Computed values

Within r²SCAN, an O atom (bonded to 2 Ga and 1 Zn; 2.86 Å from the defect) at an O vacancy holding two H (charge +2; as one H on metal and a hydroxyl; the missing O was bonded to 2 Ga and 1 Zn; nearest metals Ga at 1.9 Å, Ga at 1.9 Å, Ga at 3.5 Å, Zn at 3.8 Å and Ga at 3.8 Å) in amorphous Ga-Zn mixed oxide with a molar Ga-to-Zn ratio of 1:1 (remark: not checked against measurements; a learned potential made the glass; includes a lasting rearrangement of the glass; without the cell's charged background, about 0.2 eV higher per unit of positive charge; with the core hole its sign may differ) is found to have an initial-state O 1s binding-energy shift (relative to its element's mean in the defect-free film) of 0.17 eV and an initial-state O 1s binding-energy shift (relative to the same atom without the defect) of 0.05 eV.
Within r²SCAN, an O atom (bonded to 1 In and 2 Ga; 2.62 Å from the defect) at interstitial H (charge -1; as a hydroxyl; nearest metals Ga at 2.3 Å, Zn at 2.5 Å, In at 2.6 Å, Ga at 3.1 Å and In at 3.1 Å) in a-InGaZnO (In:Ga:Zn = 2:3:1) (remark: not checked against measurements; a learned potential made the glass; metals trap two of the electrons, and in HSE06 such forms are almost never as stable as charge +1; includes a lasting rearrangement of the glass; without the cell's charged background, about 0.2 eV higher per unit of positive charge; with the core hole its sign may differ) is found to have an initial-state O 1s binding-energy shift (relative to its element's mean in the defect-free film) of -0.25 eV and an initial-state O 1s binding-energy shift (relative to the same atom without the defect) of -0.02 eV.
Within r²SCAN, an O atom (bonded to 3 Ga; 2.54 Å from the defect) at interstitial H (charge +1; as a hydroxyl; nearest metals Zn at 2.3 Å, Ga at 2.4 Å, Zn at 2.8 Å, Ga at 3.0 Å and Ga at 3.1 Å) in amorphous Ga-Zn mixed oxide with a molar Ga-to-Zn ratio of 2:1 (remark: not checked against measurements; a learned potential made the glass; without the cell's charged background, about 0.2 eV higher per unit of positive charge; with the core hole its sign may differ) is found to have an initial-state O 1s binding-energy shift (relative to its element's mean in the defect-free film) of 0.43 eV and an initial-state O 1s binding-energy shift (relative to the same atom without the defect) of 0.18 eV.
Within r²SCAN, an O atom (bonded to 4 Zn; 3.71 Å from the defect) at interstitial H (charge -1; as a hydroxyl; nearest metals Zn at 2.5 Å, Zn at 2.7 Å, In at 2.8 Å, Zn at 2.8 Å and In at 3.1 Å) in amorphous In-Zn mixed oxide with a molar In-to-Zn ratio of 1:2 (remark: not checked against measurements; a learned potential made the glass; it may ionize in a larger cell; metals trap two of the electrons, and in HSE06 such forms are almost never as stable as charge +1; includes a lasting rearrangement of the glass; without the cell's charged background, about 0.2 eV higher per unit of positive charge; with the core hole its sign may differ) is found to have an initial-state O 1s binding-energy shift (relative to its element's mean in the defect-free film) of -0.01 eV and an initial-state O 1s binding-energy shift (relative to the same atom without the defect) of 0.24 eV.
Within r²SCAN, an O atom (of a hydroxyl; neighbours Zn at 1.92 Å (which has 4 O), Zn at 1.95 Å (4 O); H at 0.991 Å; 0.99 Å from the defect) at interstitial H (charge +1; as a hydroxyl; nearest metals Zn at 2.5 Å, Zn at 2.5 Å, Zn at 2.6 Å, Zn at 2.8 Å and Zn at 2.9 Å) in amorphous Ga-Zn mixed oxide with a molar Ga-to-Zn ratio of 1:5 (remark: not checked against measurements; a learned potential made the glass; includes a lasting rearrangement of the glass; without the cell's charged background, about 0.2 eV higher per unit of positive charge; with the core hole its sign may differ) is found to have an initial-state O 1s binding-energy shift (relative to its element's mean in the defect-free film) of 0.40 eV and an initial-state O 1s binding-energy shift (relative to the same atom without the defect) of 0.95 eV.
Within r²SCAN, an O atom (bonded to 3 Ga; 2.58 Å from the defect) at an O vacancy (charge +2; the missing O was bonded to 3 Ga; nearest metals Ga at 2.2 Å, Ga at 2.5 Å, Ga at 2.5 Å, Ga at 3.0 Å and Ga at 3.6 Å) in amorphous Ga2O3 (remark: not checked against measurements; a learned potential made the glass; without the cell's charged background, about 0.2 eV higher per unit of positive charge; with the core hole its sign may differ) is found to have an initial-state O 1s binding-energy shift (relative to its element's mean in the defect-free film) of 0.57 eV and an initial-state O 1s binding-energy shift (relative to the same atom without the defect) of 0.30 eV.
An O atom (bonded to 3 In and 1 Zn; 3.89 Å from the defect) at interstitial H (charge -1; as a hydroxyl; nearest metals Zn at 2.4 Å, In at 2.5 Å, Zn at 2.8 Å, Zn at 2.8 Å and Zn at 2.9 Å) in amorphous In-Zn mixed oxide with a molar In-to-Zn ratio of 2:1 was studied in r²SCAN (remark: not checked against measurements; a learned potential made the glass; it may ionize in a larger cell; metals trap two of the electrons, and in HSE06 such forms are almost never as stable as charge +1; includes a lasting rearrangement of the glass; without the cell's charged background, about 0.2 eV higher per unit of positive charge; with the core hole its sign may differ), where its initial-state O 1s binding-energy shift (relative to its element's mean in the defect-free film) equals 0.39 eV and its initial-state O 1s binding-energy shift (relative to the same atom without the defect) equals -0.06 eV.
An O atom (bonded to 3 In and 1 Ga; 3.95 Å from the defect) at an O vacancy holding two H (charge 0; as two H on metals; the missing O was bonded to 4 In; nearest metals In at 2.2 Å, In at 2.2 Å, In at 2.3 Å, In at 2.4 Å and Ga at 3.7 Å) in amorphous In-Ga mixed oxide with a molar In-to-Ga ratio of 2:1 was studied in r²SCAN (remark: not checked against measurements; a learned potential made the glass; with the core hole its sign may differ), where its initial-state O 1s binding-energy shift (relative to its element's mean in the defect-free film) equals 0.17 eV and its initial-state O 1s binding-energy shift (relative to the same atom without the defect) equals 0.00 eV.
An O atom (bonded to 2 In, 1 Ga and 1 Zn; 3.88 Å from the defect) at an O vacancy with one H 2.2 Å away (charge -1; as H on metal; the missing O was bonded to 2 Ga and 1 Zn; the metals nearest to the vacant site are Ga at 1.6 Å, Zn at 1.7 Å, Ga at 2.7 Å, Zn at 3.1 Å and Zn at 3.2 Å) in a-InGaZnO (In:Ga:Zn = 1:1:2) was studied in r²SCAN (remark: not checked against measurements; a learned potential made the glass; metals trap two of the electrons, and in HSE06 such forms are almost never as stable as charge +1; includes a lasting rearrangement of the glass; without the cell's charged background, about 0.2 eV higher per unit of positive charge; with the core hole its sign may differ), where its initial-state O 1s binding-energy shift (relative to its element's mean in the defect-free film) equals 0.09 eV and its initial-state O 1s binding-energy shift (relative to the same atom without the defect) equals 0.11 eV.
Within r²SCAN, an O atom (neighbours Ga at 1.79 Å (which has 4 O), Zn at 1.94 Å (4 O), Ga at 2.00 Å (4 O); 2.64 Å from the defect) at interstitial H (charge -1; as H on metal; nearest metals Ga at 1.6 Å, Ga at 2.7 Å, Zn at 2.7 Å, Zn at 3.0 Å and Zn at 3.3 Å) in a-InGaZnO (In:Ga:Zn = 1:2:1) (remark: not checked against measurements; a learned potential made the glass; usually not the lowest form at this charge; without the cell's charged background, about 0.2 eV higher per unit of positive charge; with the core hole its sign may differ) is found to have an initial-state O 1s binding-energy shift (relative to its element's mean in the defect-free film) of -0.16 eV and an initial-state O 1s binding-energy shift (relative to the same atom without the defect) of -0.88 eV.
An O atom (bonded to 1 In, 2 Ga and 1 Zn; 2.86 Å from the defect) at interstitial H (charge -1; as a hydroxyl; nearest metals Zn at 2.6 Å, Ga at 2.7 Å, In at 2.7 Å, In at 2.7 Å and Zn at 3.1 Å) in a-InGaZnO (In:Ga:Zn = 2:1:1) was studied in r²SCAN (remark: not checked against measurements; a learned potential made the glass; it may ionize in a larger cell; metals trap two of the electrons, and in HSE06 such forms are almost never as stable as charge +1; without the cell's charged background, about 0.2 eV higher per unit of positive charge; with the core hole its sign may differ), where its initial-state O 1s binding-energy shift (relative to its element's mean in the defect-free film) equals 0.15 eV and its initial-state O 1s binding-energy shift (relative to the same atom without the defect) equals 0.10 eV.
Within r²SCAN, an O vacancy holding two H (charge 0) in amorphous In-Ga mixed oxide with a molar In-to-Ga ratio of 1:5 (remark: not checked against measurements; a learned potential made the glass; with the core hole its sign may differ; some sites include a lasting rearrangement of the glass) is found to have an initial-state O 1s binding-energy shift (averaged over the O within 4 Å of the defect, relative to the same atoms without it, mean over 8 sites) of -0.04 eV, an initial-state O 1s binding-energy shift (averaged over the O within 4 Å of the defect, relative to the same atoms without it, lowest of 8 sites) of -0.12 eV, an initial-state O 1s binding-energy shift (averaged over the O within 4 Å of the defect, relative to the same atoms without it, highest of 8 sites) of 0.05 eV and a scatter (1σ) of the initial-state O 1s binding-energy shift (among 8 sites, each averaged over the O within 4 Å of the defect, relative to the same atoms without it) of 0.07 eV.
An O atom (bonded to 1 In, 1 Ga and 1 Zn; 2.78 Å from the defect) at an O vacancy (charge 0; the missing O was bonded to 2 Ga and 1 Zn; nearest metals Ga at 1.7 Å, Ga at 1.7 Å, Zn at 2.8 Å, Ga at 3.2 Å and Ga at 3.3 Å) in a-InGaZnO (In:Ga:Zn = 1:3:2) was studied in r²SCAN (remark: not checked against measurements; a learned potential made the glass; with the core hole its sign may differ), where its initial-state O 1s binding-energy shift (relative to its element's mean in the defect-free film) equals -0.04 eV and its initial-state O 1s binding-energy shift (relative to the same atom without the defect) equals 0.02 eV.
Within r²SCAN, an O atom (bonded to 2 In and 1 Ga; 2.75 Å from the defect) at an O vacancy holding one H (charge -1; as H on metal; the missing O was bonded to 4 In; nearest metals In at 1.6 Å, In at 2.0 Å, In at 2.3 Å, In at 2.7 Å and In at 3.8 Å) in a-InGaZnO (In:Ga:Zn = 4:1:1) (remark: not checked against measurements; a learned potential made the glass; it may ionize in a larger cell; metals trap two of the electrons, and in HSE06 such forms are almost never as stable as charge +1; without the cell's charged background, about 0.2 eV higher per unit of positive charge; with the core hole its sign may differ) is found to have an initial-state O 1s binding-energy shift (relative to its element's mean in the defect-free film) of -0.16 eV and an initial-state O 1s binding-energy shift (relative to the same atom without the defect) of -0.22 eV.
Within r²SCAN, an O atom (bonded to 3 In; 2.34 Å from the defect) at interstitial H (charge -1; as H on metal; nearest metals Ga at 1.7 Å, In at 2.1 Å, In at 2.1 Å, In at 2.9 Å and Ga at 3.2 Å) in a-InGaZnO (In:Ga:Zn = 3:2:1) (remark: not checked against measurements; a learned potential made the glass; usually not the lowest form at this charge; without the cell's charged background, about 0.2 eV higher per unit of positive charge; with the core hole its sign may differ) is found to have an initial-state O 1s binding-energy shift (relative to its element's mean in the defect-free film) of -0.23 eV and an initial-state O 1s binding-energy shift (relative to the same atom without the defect) of -0.28 eV.
An O atom (of a hydroxyl; neighbours In at 2.10 Å (which has 5 O), In at 2.20 Å (6 O); H at 1.008 Å; 1.01 Å from the defect) at interstitial H (charge +1; as a hydroxyl; nearest metals Zn at 2.5 Å, In at 2.6 Å, In at 2.7 Å, Zn at 2.9 Å and In at 3.1 Å) in a-InGaZnO (In:Ga:Zn = 2:1:2) was studied in r²SCAN (remark: not checked against measurements; a learned potential made the glass; without the cell's charged background, about 0.2 eV higher per unit of positive charge; with the core hole its sign may differ), where its initial-state O 1s binding-energy shift (relative to its element's mean in the defect-free film) equals 0.44 eV and its initial-state O 1s binding-energy shift (relative to the same atom without the defect) equals 0.82 eV.